Compound  Space group  Method  Remark  Energy difference ΔE with respect to the I212121 ordered configuration [meV per atom]
GeSSe  No. 9  DFT-PBE  doubtful: it includes the strain energy of another functional's geometry  -0.881